First-principles data

At the r2SCAN+rVV10 level, Al2GaP3Ge3S3 in P31m, trigonal shows a mixing enthalpy with respect to P3m1 AlPGeS and P3m1 GaPGeS of -2.916 meV atom⁻¹.